Simulation summary

With r2SCAN, we obtain for a Zn atom (bonded to 4 O at 1.90 to 2.01 Å) in amorphous InGaZnO4 of low density (4.75 g/cm³) (defect-free, quenched sample 8) (remark: such values missed their lab check; a learned potential made the glass) a quadrupole coupling C_Q of ⁶⁷Zn of -12.8 MHz and a field-gradient asymmetry η of 0.67.